{"formula": "ordered Ga0.125Al0.875N", "sg": "Cm", "case": "Ta_i defect, an ordered alloy", "xc": "DD-RSH-CAM", "remark": "a lower state may be missing; a further charge may be stable; this method missed its lab check", "highest thermodynamically stable charge state [e]": 5, "minimum stable charge q_min [e]": -1}
{"formula": "ZrO2", "sg": "P42/nmc", "case": "Ce_Zr defect", "xc": "hybrid DFT (HSE06)", "remark": "the carriers may be the host's own; a charge may not be stable; not checked against measurements", "highest thermodynamically stable charge state [e]": 2}
{"formula": "Sb on S's site in free-standing monolayer 1T-SnS2", "xc": "dielectric-dependent range-separated hybrid r2SCAN", "remark": "a further charge may be stable", "q_max (stable charge states) [e]": 2, "most negative thermodynamically stable charge [e]": -1}
{"formula": "ferroelectric orthorhombic HfO2", "case": "Ta_i defect", "xc": "hybrid DFT (HSE06)", "remark": "a lower state may be missing; a further charge may be stable; this method missed its lab check", "highest thermodynamically stable charge state [e]": 5, "minimum stable charge q_min [e]": -1}
{"formula": "YAl3N4", "sg": "Cm", "case": "Hf_Y defect, an ordered alloy", "xc": "r2SCAN with HSE06 band edges", "remark": "a further charge may be stable; this method missed its lab check", "highest thermodynamically stable charge state [e]": 1, "minimum stable charge q_min [e]": 0.00}
{"formula": "α-SnO", "sg": "P4/nmm", "case": "Rh_Sn defect", "xc": "r2SCAN+rVV10 with HSE06 band edges", "remark": "a charge may not be stable; this method missed its lab check", "highest thermodynamically stable charge state [e]": 0.00, "minimum stable charge q_min [e]": -1}
{"formula": "AlN", "case": "Nb_Al defect", "xc": "r2SCAN with HSE06 band edges", "highest thermodynamically stable charge state [e]": 2, "minimum stable charge q_min [e]": -1}
{"formula": "Ge", "case": "I_Ge defect", "xc": "r2SCAN with HSE06 band edges", "remark": "a charge may not be stable; this method missed its lab check", "highest thermodynamically stable charge state [e]": 2}
{"formula": "ZnSe", "case": "F_i defect", "xc": "r2SCAN with HSE06 band edges", "remark": "a lower state may be missing", "highest thermodynamically stable charge state [e]": 1, "minimum stable charge q_min [e]": -1}
{"formula": "ZnO", "case": "Li_i defect", "xc": "DD-RSH-CAM", "remark": "a lower state may be missing; this method missed its lab check", "highest thermodynamically stable charge state [e]": 1, "minimum stable charge q_min [e]": 0.00}
{"formula": "GaN", "case": "Ru_i defect", "xc": "DD-RSH-CAM", "remark": "a lower state may be missing; this method missed its lab check", "highest thermodynamically stable charge state [e]": 3}
{"formula": "ferroelectric LiNbO3", "case": "As_O defect", "xc": "r2SCAN with HSE06 band edges", "remark": "a further charge may be stable; this method missed its lab check", "highest thermodynamically stable charge state [e]": 3, "minimum stable charge q_min [e]": -1}
{"formula": "hexagonal BN", "case": "K_i defect", "xc": "DD-RSH-CAM", "remark": "a lower state may be missing; a further charge may be stable; this method missed its lab check", "highest thermodynamically stable charge state [e]": 1, "minimum stable charge q_min [e]": 0.00}
{"formula": "InP", "case": "As_In defect", "xc": "hybrid DFT (HSE06)", "highest thermodynamically stable charge state [e]": 2, "minimum stable charge q_min [e]": 0.00}
{"formula": "rutile TiO2", "sg": "P42/mnm", "case": "Li_i defect", "xc": "r2SCAN with HSE06 band edges", "remark": "a lower state may be missing; a further charge may be stable", "highest thermodynamically stable charge state [e]": 1, "minimum stable charge q_min [e]": 0.00}
{"formula": "rhombohedral AlF3", "case": "La_Al defect", "xc": "hybrid DFT (HSE06)", "remark": "a further charge may be stable; the carriers may be the host's own; a charge may not be stable", "highest thermodynamically stable charge state [e]": 2}
{"formula": "α-Si3N4", "case": "O_N defect, on the 6c site with 3 Si neighbours at a mean 1.73 Å", "xc": "r2SCAN with HSE06 band edges", "remark": "this method missed its lab check", "highest thermodynamically stable charge state [e]": 1, "minimum stable charge q_min [e]": -1}
{"formula": "2H-WS2", "case": "P_W defect", "xc": "hybrid DFT (HSE06)", "remark": "this method missed its lab check", "highest thermodynamically stable charge state [e]": 0.00, "minimum stable charge q_min [e]": -1}
{"formula": "bixbyite In2O3", "case": "Br_O defect", "xc": "r2SCAN with HSE06 band edges", "remark": "a further charge may be stable; this method missed its lab check", "highest thermodynamically stable charge state [e]": 1, "minimum stable charge q_min [e]": 0.00}
{"formula": "zinc-blende SiC", "case": "Sr_Si defect", "xc": "DD-RSH-CAM", "highest thermodynamically stable charge state [e]": 2}
{"formula": "ordered In0.75Al0.25As", "sg": "P-43m", "case": "Mg_Al defect, an ordered alloy", "xc": "r2SCAN+rVV10 with HSE06 band edges", "remark": "this method missed its lab check", "highest thermodynamically stable charge state [e]": 0.00, "minimum stable charge q_min [e]": -1}
{"formula": "rhombohedral MoS2", "case": "P_Mo defect", "xc": "hybrid DFT (HSE06)", "remark": "this method missed its lab check", "highest thermodynamically stable charge state [e]": 0.00, "minimum stable charge q_min [e]": -1}
{"formula": "wurtzite CdS", "sg": "P63mc", "case": "interstitial H", "xc": "r2SCAN+rVV10 with HSE06 band edges", "highest thermodynamically stable charge state [e]": 1, "minimum stable charge q_min [e]": -1}
{"formula": "zinc-blende GeSi", "sg": "F-43m", "case": "interstitial P", "xc": "DD-RSH-CAM", "remark": "a lower state may be missing; this method missed its lab check", "highest thermodynamically stable charge state [e]": 1, "minimum stable charge q_min [e]": -1}
{"formula": "Si2ON2", "sg": "Cmc21", "case": "Se on N's site", "xc": "hybrid DFT (HSE06)", "remark": "this method missed its lab check", "highest thermodynamically stable charge state [e]": 1, "minimum stable charge q_min [e]": -3}
{"formula": "B-Ta2O5", "case": "Zr_Ta defect", "xc": "DD-RSH-CAM", "remark": "this method missed its lab check", "highest thermodynamically stable charge state [e]": 1, "minimum stable charge q_min [e]": -1}
{"formula": "AlAs", "case": "Rh_Al defect", "xc": "hybrid DFT (HSE06)", "highest thermodynamically stable charge state [e]": 1}
{"formula": "ZnInGaO4", "sg": "R3m", "case": "P on Ga's site", "xc": "DD-RSH-CAM", "remark": "a further charge may be stable", "highest thermodynamically stable charge state [e]": 2, "minimum stable charge q_min [e]": 0.00}
{"formula": "α-Al2O3", "sg": "R-3c", "case": "Si_i defect", "xc": "r2SCAN with HSE06 band edges", "remark": "a lower state may be missing", "highest thermodynamically stable charge state [e]": 4}
{"formula": "ordered In0.125Al0.875N", "sg": "Cm", "case": "Ti_i defect, an ordered alloy", "xc": "r2SCAN with HSE06 band edges", "remark": "a lower state may be missing; a further charge may be stable", "highest thermodynamically stable charge state [e]": 4, "minimum stable charge q_min [e]": 0.00}
{"formula": "GaAs", "case": "Zn_i defect", "xc": "r2SCAN with HSE06 band edges", "remark": "a lower state may be missing", "highest thermodynamically stable charge state [e]": 2, "minimum stable charge q_min [e]": 0.00}
{"formula": "zinc-blende BP", "sg": "F-43m", "case": "Cr_B defect", "xc": "hybrid DFT (HSE06)", "remark": "this method missed its lab check", "highest thermodynamically stable charge state [e]": 1, "minimum stable charge q_min [e]": -1}